Calculated properties

Crystal & Theory & Remark & Harmonic mean of the directional hole effective masses [m_e] \\
\hline
α-germanium(IV) nitride & PBEsol & doubtful & 1.364 \\